DFT results

Crystal	Case	Method	Remark	Log10 of the net rate per site in s⁻¹, ignoring competing reactions (150 °C)	Log10 of the net rate per site in s⁻¹, ignoring competing reactions (250 °C)	Log10 of the net rate per site in s⁻¹, ignoring competing reactions (350 °C)
amorphous HfO₂ with 6.7 OH/nm²	reaction O-H* + Hf(NMe2)4 → O-Hf(NMe2)3* + HNMe2 (Hf(NMe2)4 = tetrakis(dimethylamido)hafnium) at a full inhibitor layer of butyl(dimethylamino)dimethylsilane (bound by SiMe2(nBu)(NMe2) + H* → SiC6H15* + C2H7N; 2.5 per nm²), 1.19 nm² supercell, gas pressure 10 Pa	transition-state theory on optB88-vdW//r2SCAN+rVV10	not checked against measurements; a surface atom is drawn up, over an unknown barrier; an unconfirmed saddle; one patch of a glass that a learned potential made; the separated products may be too high; with estimated vibrations	-26.9	-22.8	-20.0